Calculated properties

crystal & symmetry & system & functional & remark & result \\
\hline
ordered CdSe0.5Te0.5 & P-4m2, #115 & - & DFT-r2SCAN & - & calculated density 5.599 g/cm^3; mean nearest-neighbour distance 2.719 Å \\
tin phosphide Sn3P4 & P6_3/m, #176 & - & PET-MAD-S 1.6 (machine-learned potential) & - & E_form 0.2 eV atom⁻¹ \\
MgCoTi2O6 & R3 & +3.6% uniaxial strain along [1-100] & DFT-PBE & doubtful & theoretical energy band gap 0.5 eV \\
titanium vanadium oxide Ti3VO8 & Immm, #71 & [010] axis strained uniaxially by +1% & DFT-PBE & doubtful & density of states within about 0.4 eV of the Fermi energy 0.282 states/eV per atom; degree of spin polarisation around E_F 90.65 % \\
HfNbTi2O8 & C222 & - & PET-OMat-S (machine-learned potential) & without LO-TO splitting & highest-frequency Γ mode without LO–TO splitting 790 cm^-1 \\
LaAgOS & P3m1, #156 & [1-100] axis strained uniaxially by +1.2% & DFT-r2SCAN & - & ΔE vs. the undeformed cell 0.299 meV/atom; axial stress under uniaxial loading (tensile positive) 0.400 GPa \\
Mo3S4Te2 & - & sheet, -1.6% uniaxial strain along a shortest lattice vector & DFT-PBEsol & doubtful & ionization potential 4.9 eV \\
Sn3Si4C5Ge2 & Cm, #8 & - & PET-OMat-S (machine-learned potential) & - & cell volume per atom 16 A^3/atom \\